Calculated properties

## Au2 Sr1 Y1 [P4/mmm]
DFT (r2SCAN) results
Fermi-level DOS including spin-orbit effects: 0.70 per eV per atom

## HfTe2 (hafnium ditelluride) [R-3m]
r²SCAN+rVV10 results
Fermi-level DOS including spin-orbit effects: 0.20 per eV per atom

## Au1 Ca1 Si1 [Imm2]
DFT (r2SCAN) results
Fermi-level DOS including spin-orbit effects: 0.29 per eV per atom

## Mn2Pt9Ag [P4/mmm]
DFT (r2SCAN) results
Fermi-level DOS including spin-orbit effects: 0.85 per eV per atom

## FeThBr [P-3m1]
r²SCAN+rVV10 results
Fermi-level DOS including spin-orbit effects: 0.37 per eV per atom

## Ge1 Hf4 Si1 [I422]
DFT (r2SCAN) results
Fermi-level DOS including spin-orbit effects: 0.37 per eV per atom

## Mn1 Ni9 Sn2 [P4/mmm]
DFT (r2SCAN) results
Fermi-level DOS including spin-orbit effects: 0.64 per eV per atom

## Sb1 Se4 Sr6 [Cmcm]
r²SCAN+rVV10 results
Fermi-level DOS including spin-orbit effects: 0.02 per eV per atom

## Co1 Fe6 Pt1 [P4/mmm]
DFT (r2SCAN) results
Fermi-level DOS including spin-orbit effects: 0.39 per eV per atom
cohesive energy including spin-orbit coupling: 4.84 eV/atom

## Y6Ge3TeSe2 [C2/m]
r²SCAN+rVV10 results
Fermi-level DOS including spin-orbit effects: 0.13 per eV per atom

## Ir1 La2 Pd1 Zn1 [P4/nmm]
DFT (r2SCAN) results
Fermi-level DOS including spin-orbit effects: 0.48 per eV per atom

## Au3 Sn1 Sr3 [C2/m]
DFT (r2SCAN) results
Fermi-level DOS including spin-orbit effects: 0.49 per eV per atom

## Co1 Nb1 Te2 [P2_1/c]
r²SCAN+rVV10 results
Fermi-level DOS including spin-orbit effects: 0.47 per eV per atom

## Ni1 O6 Pa1 Ra2 [Fm-3m]
r²SCAN+U results
Fermi-level DOS including spin-orbit effects: 0.19 per eV per atom

## B2 W3 [Immm]
DFT (r2SCAN) results
Fermi-level DOS including spin-orbit effects: 0.34 per eV per atom
cohesive energy including spin-orbit coupling: 7.23 eV/atom

## Au1 Ga2 Nb1 [P4/mmm]
DFT (r2SCAN) results
Fermi-level DOS including spin-orbit effects: 0.28 per eV per atom